DFT results

crystal & system & method & remark & result \\
\hline
2L α-In$_2$Se$_3$ (tetrahedral sides outward, AbBcA/BaCcB → AbBcA/CbAaC sliding) & under +4% biaxial strain, stacking listed bottom to top, anions in uppercase & optB86b-vdW & not checked against measurements; rough, as the gap is nearly or fully closed & change in the electrostatic potential offset (upper vacuum plateau minus lower) -59.4 mV; out-of-plane 2D switchable polarisation (magnitude of ΔP$_z$/2) 0.263 pC/m \\
an antiparallel bilayer of SnSe2 sliding from AbC AcB to AbC BaC stacking & at +4% biaxial strain, sites lettered from the bottom, anions in capitals & HSE06-D3(BJ) on r²SCAN+rVV10 geometries & not checked against measurements & change in the electrostatic potential offset (upper vacuum plateau minus lower) -59.1 mV; out-of-plane 2D switchable polarisation (magnitude of ΔP$_z$/2) 0.262 pC/m \\
a parallel bilayer of WS2 sliding from AbA BcB to AbA CaC stacking & at -2% biaxial strain, sites lettered from the bottom, anions in capitals & HSE06-D3(BJ) on r²SCAN+rVV10 geometries & not checked against measurements & change in the electrostatic potential offset (upper vacuum plateau minus lower) 84.0 mV; out-of-plane 2D switchable polarisation (magnitude of ΔP$_z$/2) 0.372 pC/m \\
antiparallel bilayer of H-WTe2 on H-MoTe2 sliding from AbA BaB to AbA CbC stacking & stacking written from the bottom layer up, anion sites capitalized, lattice mismatch fully accommodated by strain & HSE06-D3(BJ) on r²SCAN+rVV10 geometries & not checked against measurements & change in the electrostatic potential offset (upper vacuum plateau minus lower) -1.0 mV; out-of-plane 2D switchable polarisation (magnitude of ΔP$_z$/2) 0.004 pC/m \\
AP-stacked bilayer SnS$_2$ along the sliding path from AbC AcB to AbC BaC & under -2% biaxial strain, stacking listed bottom to top, anions in uppercase & HSE06-D3(BJ) on r²SCAN+rVV10 geometries & not checked against measurements & change in the electrostatic potential offset (upper vacuum plateau minus lower) -2.9 mV; out-of-plane 2D switchable polarisation (magnitude of ΔP$_z$/2) 0.013 pC/m \\
antiparallel bilayer of HfS2 on H-MoTe2 sliding from AbA BaC to AbA CbA stacking & stacking written from the bottom layer up, anion sites capitalized, lattice mismatch fully accommodated by strain & LDA & not checked against measurements; rough, as the gap is nearly or fully closed & change in the electrostatic potential offset (upper vacuum plateau minus lower) -50.5 mV; out-of-plane 2D switchable polarisation (magnitude of ΔP$_z$/2) 0.223 pC/m; sliding barrier (out of AbA CbA stacking) 30.55 meV per unit cell; sliding barrier per area (out of AbA CbA stacking) 2.862 meV/Å²; interlayer slip barrier from AbA BaC stacking 8.00 meV per unit cell; peak interlayer shear stress (out of AbA CbA stacking) 627 MPa \\
AP-stacked bilayer HfS$_2$ along the sliding path from AbC AcB to AbC BaC & under a normal load of 8 GPa, stacking sequence read from the bottom, uppercase = anion & HSE06-D3(BJ) on r²SCAN+rVV10 geometries & not checked against measurements & change in the electrostatic potential offset (upper vacuum plateau minus lower) 20.6 mV; out-of-plane 2D switchable polarisation (magnitude of ΔP$_z$/2) 0.091 pC/m \\